Computed values

Ag2Se in Fm-3m
functional: rSCAN
calculated E_gap: 0.00 eV
expt.: Ag2Se (P212121): band gap 0.07 eV (approximate)

ordered NaMgSb0.5As0.5 in Pccm, orthorhombic, 2:2 superlattice
functional: PBEsol0
calculated E_gap: 2.44 eV

TiMoSi2 in P-6m2, hexagonal
functional: DFT (r2SCAN)
calculated E_gap: 0.00 eV

Nb2Re in Fmmm
functional: TPSS
calculated E_gap: 0.00 eV

ordered Mg2Si0.5Ge0.5 in P4/nmm, tetragonal, 2:2 superlattice
functional: DFT (PBE)
calculated E_gap: 0.16 eV

BiSbSeTe2, free-standing 2D crystal, bilayer, 180° twist, Te on top of Sb
functional: hybrid DFT (HSE06)
calculated E_gap: 0.75 eV

ZnGeAsP in I212121, orthorhombic, 1:1 superlattice
functional: HSE06@PBE
calculated E_gap: 1.60 eV

ordered PbSnSeTe0.5S0.5 in P4/mmm, tetragonal, 3:3 superlattice
functional: PW91
remark: doubtful: the gap is so narrow that the bands may be crossed or inverted
calculated E_gap: 0.10 eV